* alpha-quartz SiO2, Er atom occupying a Si lattice site (ErSi): r²SCAN (remark: this charge state isn't settled) d_min(Er–O), q = +2 2.10 Å, distance of the Er atom from the lattice site, charge +2 1.69 Å, d_min(Er–O), q = 0 2.01 Å, distance of the Er atom from the lattice site, charge 0 0.24 Å, d_min(Er–O), q = -1 2.06 Å, distance of the Er atom from the lattice site, charge -1 0.24 Å
* tetragonal perovskite PbTiO3, W atom occupying a Ti lattice site (WTi), with the pure elements as reservoirs: rev-vdW-DF2 with HSE06 band edges (remark: not checked against measurements) formation energy (E_F = E_g/2) 2.67 eV, favoured charge state with the Fermi energy at the middle of the band gap 2 e
* bare Rh(111), N atom (in C6H18N3Sn; bonded to 2 C and Sn, and to Rh of the surface; one of 2 alike) of reacted Sn(NMe2)4 (split into C6H18N3Sn (on Rh) and C2H6N (on Rh)), coverage 1.01 per nm²: r²SCAN+rVV10 (remark: other products may be lower) shortest N–C bond length 1.46 Å, d_max(N–C) 1.47 Å, interatomic distance between bonded N and Sn atoms 2.17 Å, r(N_ads–Rh_surf) 2.15 Å, vertical distance above the highest heavy atom of the adsorbate-free surface 2.3 Å
* reaction Ru(dmpd)2* + O* → Ru(dmpd)* + CH3C(CH2)CHC(CH3)CH2O* on Ru(0001), dmpd: 2,4-dimethylpentadienyl: rev-vdW-DF2 (remark: this method missed its lab check; only an estimate, as no saddle converged) activation energy E_a (reference: reactants adsorbed separately) 0.95 eV